DFT results

Task: estimate the HSE06 result for the Ir_Si defect in 4H-SiC (4H polytype, charge 0, spin 1/2, on the hexagonal site of Si, about Cs symmetry, nucleus: C with 3 Si at 1.86 to 1.90 Å and 1 Ir at 1.99 Å, 1.99 Å from the atom with the most spin, mean of 2 alike).
Answer: ¹³C hyperfine tensor eigenvalue with the smallest absolute value 7.35 MHz, principal ¹³C hyperfine coupling constant of intermediate magnitude -7.56 MHz, A(¹³C) principal value (largest in magnitude) -8.36 MHz and core spin-polarisation contribution to the ¹³C Fermi contact term -3.98 MHz